First-principles data

crystal & system & functional & remark & mean reaction energy (from zero up to this coverage) [eV] & mean reaction energy (from 4.8 per nm² up to this coverage) [eV] \\
\hline
Ge(111), with one H on each top Ge atom, after replacing 7.2 H per nm² by F & reaction H(surface) + HF(g) → F(surface) + H2(g), 1.25 nm² cell & RPBE//r2SCAN+rVV10 & r2SCAN+rVV10 missed its lab check on metals & -0.19 & -0.05 \\